Simulation summary

orthorhombic Cd8S2O3SeTe2 in Pmm2 / DFT (r2SCAN) (remark: doubtful: the cell and its end members may not have kept one structure) / enthalpy of mixing ΔH_mix from the Pmm2 end members Cd8S5SeTe2 and Cd8O5SeTe2 39.77 meV per atom